Ir(111), 250 °C, 100 Pa | VASP (RPBE) | min. ΔEex with the 2nd layer 0.00 eV | activation energy of the reaction between O and H atoms 1.23 eV | OH + H reaction barrier 0.87 eV | log10(cleaning time/s) -1.21